Simulation summary

* alpha-Al2O3 in R-3c, C on O's site next to Zn on Al's site, in its lowest form at each charge: r²SCAN (remark: not checked against measurements) V_rel (q = +2, E_F = VBM) 11.0 Å³, charge-state +2 relaxation volume, Fermi level pinned to the conduction band edge 26.9 Å³
* gaseous B(SH), name: (sulfanyl)boron: G0W0@ωB97X-D3(BJ)//ωB97X-D3(BJ) electron binding energy of occupied level 1, numbered downward from the highest with degenerate levels taken together 9.4 eV, electron binding energy of occupied level 2, numbered downward from the highest with degenerate levels taken together 11.6 eV, electron binding energy of occupied level 3, numbered downward from the highest with degenerate levels taken together 14.7 eV, electron binding energy of occupied level 4, numbered downward from the highest with degenerate levels taken together 16.2 eV
* aminated monoclinic HfO2(001), with 3.8 bridging NH2 and 3.8 bridging OH per nm², O atom (in CO2; bonded to C, and to 2 Hf of the surface) of reacted CO2 (turned into CH2NO2 (with NH2 from the slab, on Hf)), coverage 0.95 per nm²: PBEsol ΔSCF on r2SCAN+rVV10 geometries (remark: its lab check passed, but had no case like this; the surface is metastable, as it has a lower form; other products may be lower) binding energy E_b of the oxygen 1s level with respect to the vacuum level of the surface without adsorbates (calibrated to one measured line) 536.86 eV, oxygen 1s core-electron binding energy shift (ΔCEBE) from the same level in the substrate 2.05 eV
* substitutional Y on the Ta site in amorphous TaC, averaged over the different sites: PBEsol on r2SCAN geometries (remark: not checked against measurements; a learned potential made the glass; some hops end in hardly any well; some hops differ from the host atom's; sites were chosen for an easy hop of the host's atom) E_a(vacancy hop) − E_a(Ta self-hop), from barrier difference minus vacancy binding -1.73 eV
* amorphous In-Ga oxide (In:Ga = 1:2), O atom (bonded to 1 In and 2 Ga; 2.81 Å from the defect) at interstitial H (charge -1; as a hydroxyl; nearest metals In at 2.5 Å, In at 2.5 Å, Ga at 2.5 Å, Ga at 2.6 Å and In at 2.6 Å): r²SCAN (remark: such values missed their lab check; a learned potential made the glass; metals trap two of the electrons, and in HSE06 such forms are almost never as stable as charge +1) C_Q (e²qQ/h) of ¹⁷O 4.63 MHz, EFG asymmetry parameter η 0.65
* 4H-SiC, scandium–nitrogen defect pair (Sc_Si–N_C), 4H host, complex of charge 0 spanning the C site (4 Si atoms 1.88–1.90 Å away) and the Si site (4 C atoms 1.88–1.89 Å away): r²SCAN average net Bader charge of 3 silicon atoms at a distance of 2.3 Å from the defect centre 2.79 e, average net Bader charge of 3 carbon atoms at a distance of 2.7 Å from the defect centre -2.63 e, QTAIM charge of a single C atom 2.8 Å away from the defect centre -2.71 e, QTAIM charge of a single C atom 3.1 Å away from the defect centre -2.73 e, average net Bader charge of 2 silicon atoms at a distance of 3.3 Å from the defect centre 2.74 e, average net Bader charge of 2 carbon atoms at a distance of 3.5 Å from the defect centre -2.74 e
* bare WC(0001), ending in W, ordered monolayer of the thiol C8H18S (R-SH → RS* + ½ H2, R = octyl), surface density 4.55 molecules per nm², 1 in each cell: rev-vdW-DF2 (remark: this kind of calculation missed its lab check; such tilts were far too large) tail-group tilt (from surface normal) 38 deg
* Ge(111):H with one H per top Ge, etch step (*Ge)SiBr3 + Br(g) → *Ge• + SiBr4(g) (Br• breaking the last Si-Ge back bond, from the Si side), 1.25 nm² surface cell: rev-vdW-DF2//r2SCAN+rVV10 (remark: not checked against measurements; without the halogen atom's spin-orbit coupling) reaction energy from the separated reactants to the separated products, at the best site found -1.06 eV
* shorted capacitor of wurtzite Al0.67Sc0.33N (0001) on Mo(110) and under Ru(0001), 8 cation planes thick, ordered alloy with zigzag chains of the rarer cation, bcc Mo and hcp Ru strained to fit the film, abrupt single-domain model, polarized toward the top interface: PBEsol with a finer k-mesh on r2SCAN+rVV10 geometries (remark: the same calculation in HSE06 missed its lab check) electron Schottky barrier height with polarization pointing away from the interface 0.84 eV, electron barrier height for polarization directed toward the interface 1.34 eV, p-type SBH (polarization away from the interface) 2.03 eV, hole barrier height for polarization directed toward the interface 1.53 eV
* clean β-Si3N4(0001) slab, band of the C-H stretch of CH3 bonded to two Si (the 2nd highest in wavenumber of 3 such; one mode per cell) at the reacting site after the step SiMe3(NMe2) → SiMe3* + NMe2*, cell area 1.5 nm²: PBEsol (remark: the product may have lower forms) mean bond length ⟨r⟩ of the stretching bonds 1.116 Å
* interstitial C defect in the near-interface region of a SiO2/4H-SiC(1-100) stack, 6.2 Å from interface 2 inside 4H-SiC, 1 C + 2 Si bonds in charge state +2, 4 Si bonds in charge state -2: TASK (remark: one site in one model; its depth differs with its charge; the same calculation in HSE06 missed its lab check) defect level (0/-1) above E_V of 4H-SiC 1.98 eV
* shorted Hf0.5Zr0.5O2-based FeCAP (Pca21 phase, (111) orientation) with Pt(111) electrodes, 6 cation planes thick, ordered alloy, fcc Pt strained to fit the film, abrupt single-domain model, polarization counted from cubic fluorite, with Y in place of all the outermost cations and 1/2 O removed for each outermost cation at its top interface, polarized away from the top interface: PBEsol on r2SCAN+rVV10 geometries (remark: not checked against measurements) E_⊥ in the film (normal to the film plane, negative if opposing P) -6.0 MV/cm